Relaxed structures from a DFT study of the etch step (*Ge)2(*SiH)Ge• + XeF2(g) → (*Ge)2(*SiH)GeF + XeF(g) (the dangling bond taking F from XeF2) on Si0.5Ge0.5(100)-(2×1), with one H on each dimer atom

They can include metastable forms, forms that only their symmetry keeps from distorting, and reference structures, such as a clean host or a free molecule. Many lattices were held, and may come from another functional. Learned potentials proposed many of the starting structures, and made any amorphous part.

A slab (2 F, 28 Ge, 23 H, 28 Si and 1 Xe atoms, net moment 1 μB), relaxed in r2SCAN+rVV10 with the first 32 atoms held:
82
Lattice="11.0667 0 0 0 11.0667 0 0 0 27.5" pbc="T T F"
H 3.598 0.842 6.015
H 9.121 0.841 6.005
H 4.704 1.916 6.021
H 10.257 1.954 6.036
H 0.807 3.582 6.037
H 6.372 3.599 6.017
H 1.93 4.685 6.029
H 7.483 4.721 6.046
H 9.133 6.326 6.044
H 3.584 6.371 6
H 4.724 7.489 6.036
H 10.237 7.505 6.044
H 0.831 9.102 6.049
H 6.342 9.119 6.042
H 1.928 10.234 6.017
H 7.467 10.225 6.018
Ge 2.767 0 6.959
Ge 8.3 0 6.959
Si 0 2.767 6.959
Ge 5.533 2.767 6.959
Ge 2.767 5.533 6.959
Si 8.3 5.533 6.959
Si 0 8.3 6.959
Si 5.533 8.3 6.959
Si 1.383 1.383 8.343
Ge 6.917 1.383 8.343
Si 4.15 4.15 8.343
Ge 9.683 4.15 8.343
Si 1.383 6.917 8.343
Si 6.917 6.917 8.343
Ge 4.15 9.683 8.343
Ge 9.683 9.683 8.343
Si 2.73 2.801 9.673
Si 0.047 5.528 9.701
Ge 5.53 5.533 9.727
Ge 2.75 8.278 9.746
Si 8.262 8.301 9.695
Si 5.562 11.042 9.728
Ge 11.06 0.045 9.765
Ge 8.332 2.734 9.792
Ge 4.118 1.375 11.001
Ge 9.67 6.914 11.012
Si 1.369 4.138 11.101
Si 6.929 4.153 11.064
Si 1.379 9.69 11.062
Si 9.714 1.396 11.242
Ge 4.158 6.923 11.228
Ge 6.935 9.67 11.197
Ge 5.541 2.761 12.395
Si 8.262 5.544 12.353
Ge 11.062 8.332 12.42
Si 2.742 11.033 12.363
Si 0.035 2.792 12.543
Ge 2.72 5.473 12.605
Si 5.535 8.318 12.645
Ge 8.379 11.056 12.704
Si 1.481 1.359 13.736
Ge 9.645 4.248 13.836
Si 6.965 6.836 13.832
Si 4.067 9.772 13.84
Ge 1.294 6.942 13.946
Ge 6.816 1.4 13.992
Ge 4.203 4.068 13.957
Si 9.819 9.601 14.019
Si 4.947 0.442 15.146
Ge 7.743 3.372 15.107
Si 6.016 5.117 15.121
Ge 8.764 7.74 15.137
Ge 3.219 2.17 15.166
Si 10.514 6.032 15.163
Ge 2.381 8.742 15.184
Si 0.384 10.023 15.708
H 0.539 0.316 16.282
H 5.258 0.005 16.535
H 5.717 5.509 16.528
H 10.854 5.607 16.548
H 2.949 8.253 16.537
H 2.767 2.524 16.597
H 8.301 8.064 16.568
F 8.24 3.094 16.781
F 10.931 9.123 16.96
Xe 8.246 11.056 18.027

A slab (2 F, 28 Ge, 23 H, 28 Si and 1 Xe atoms, net moment 1 μB), relaxed in r2SCAN+rVV10 with the first 32 atoms held:
82
Lattice="11.0667 0 0 0 11.0667 0 0 0 27.5" pbc="T T F"
H 3.598 0.842 6.015
H 9.121 0.841 6.005
H 4.704 1.916 6.021
H 10.257 1.954 6.036
H 0.807 3.582 6.037
H 6.372 3.599 6.017
H 1.93 4.685 6.029
H 7.483 4.721 6.046
H 9.133 6.326 6.044
H 3.584 6.371 6
H 4.724 7.489 6.036
H 10.237 7.505 6.044
H 0.831 9.102 6.049
H 6.342 9.119 6.042
H 1.928 10.234 6.017
H 7.467 10.225 6.018
Ge 2.767 0 6.959
Ge 8.3 0 6.959
Si 0 2.767 6.959
Ge 5.533 2.767 6.959
Ge 2.767 5.533 6.959
Si 8.3 5.533 6.959
Si 0 8.3 6.959
Si 5.533 8.3 6.959
Si 1.383 1.383 8.343
Ge 6.917 1.383 8.343
Si 4.15 4.15 8.343
Ge 9.683 4.15 8.343
Si 1.383 6.917 8.343
Si 6.917 6.917 8.343
Ge 4.15 9.683 8.343
Ge 9.683 9.683 8.343
Si 2.723 2.808 9.673
Si 0.052 5.512 9.705
Ge 5.533 5.535 9.725
Ge 2.754 8.28 9.746
Si 8.256 8.299 9.69
Si 5.55 11.046 9.718
Ge 11.064 0.047 9.762
Ge 8.333 2.741 9.793
Ge 4.112 1.379 10.989
Ge 9.665 6.898 10.994
Si 1.365 4.125 11.133
Si 6.935 4.166 11.069
Si 1.395 9.705 11.061
Si 9.717 1.398 11.237
Ge 4.162 6.921 11.23
Ge 6.904 9.664 11.174
Ge 5.527 2.786 12.373
Si 8.267 5.546 12.373
Ge 11.05 8.33 12.368
Si 2.763 11.054 12.366
Si 0.042 2.759 12.583
Ge 2.722 5.491 12.616
Ge 8.344 11.053 12.643
Si 5.535 8.31 12.654
Si 1.456 1.284 13.832
Si 4.076 9.776 13.846
Ge 6.827 1.426 13.936
Ge 9.636 4.227 13.86
Si 6.983 6.847 13.86
Ge 1.288 6.992 13.93
Si 9.784 9.609 13.929
Ge 4.209 4.08 13.959
Si 4.99 0.451 15.119
Si 6.049 5.086 15.112
Si 10.532 6.047 15.133
Ge 8.802 7.781 15.138
Ge 2.262 8.878 15.14
Si 0.505 10.598 15.089
Ge 3.253 2.175 15.163
Ge 7.767 3.319 15.168
H 5.352 0.032 16.503
H 5.708 5.494 16.507
H 10.889 5.642 16.524
H 0.159 11.015 16.479
H 2.823 2.517 16.606
H 8.377 8.143 16.58
H 2.668 8.529 16.589
F 9.652 3.703 18.261
Xe 8.335 5.194 18.515
F 7.021 6.686 18.778

A slab (2 F, 28 Ge, 23 H, 28 Si and 1 Xe atoms, net moment 1 μB), relaxed in r2SCAN+rVV10 with the first 32 atoms held:
82
Lattice="11.0667 0 0 0 11.0667 0 0 0 27.5" pbc="T T F"
H 3.598 0.842 6.015
H 9.121 0.841 6.005
H 4.704 1.916 6.021
H 10.257 1.954 6.036
H 0.807 3.582 6.037
H 6.372 3.599 6.017
H 1.93 4.685 6.029
H 7.483 4.721 6.046
H 9.133 6.326 6.044
H 3.584 6.371 6
H 4.724 7.489 6.036
H 10.237 7.505 6.044
H 0.831 9.102 6.049
H 6.342 9.119 6.042
H 1.928 10.234 6.017
H 7.467 10.225 6.018
Ge 2.767 0 6.959
Ge 8.3 0 6.959
Si 0 2.767 6.959
Ge 5.533 2.767 6.959
Ge 2.767 5.533 6.959
Si 8.3 5.533 6.959
Si 0 8.3 6.959
Si 5.533 8.3 6.959
Si 1.383 1.383 8.343
Ge 6.917 1.383 8.343
Si 4.15 4.15 8.343
Ge 9.683 4.15 8.343
Si 1.383 6.917 8.343
Si 6.917 6.917 8.343
Ge 4.15 9.683 8.343
Ge 9.683 9.683 8.343
Si 2.724 2.81 9.672
Si 0.051 5.514 9.705
Ge 5.54 5.52 9.726
Ge 2.748 8.293 9.747
Si 8.254 8.302 9.689
Si 5.553 11.045 9.722
Ge 0.009 0.041 9.764
Ge 8.318 2.745 9.791
Ge 4.116 1.386 10.991
Ge 9.663 6.901 10.994
Si 1.367 4.127 11.13
Si 6.916 4.145 11.101
Si 1.41 9.719 11.095
Si 9.705 1.39 11.207
Ge 4.17 6.926 11.198
Ge 6.907 9.664 11.181
Si 2.785 0.026 12.405
Ge 5.502 2.75 12.43
Si 8.264 5.547 12.371
Ge 11.043 8.336 12.38
Si 0.011 2.758 12.544
Ge 2.722 5.525 12.589
Si 5.528 8.295 12.639
Ge 8.359 11.056 12.637
Si 1.404 1.299 13.823
Ge 9.654 4.242 13.841
Si 4.075 9.753 13.849
Si 6.99 6.853 13.863
Ge 1.281 6.986 13.931
Ge 6.842 1.397 13.964
Ge 4.201 4.129 13.963
Si 9.774 9.604 13.95
Ge 7.757 3.355 15.106
Si 6.039 5.119 15.136
Si 10.539 6.034 15.147
Ge 2.252 8.871 15.142
Si 0.501 10.596 15.096
Ge 2.903 2.513 15.206
Ge 8.81 7.761 15.16
Si 5.518 10.954 15.247
F 6.554 9.83 15.792
H 4.906 0.483 16.462
H 2.245 3.072 16.492
H 5.733 5.487 16.547
H 10.902 5.611 16.528
H 0.185 11.024 16.487
H 8.413 8.084 16.61
H 2.662 8.525 16.591
F 8.228 3.018 16.776
Xe 8.485 11.064 18.448
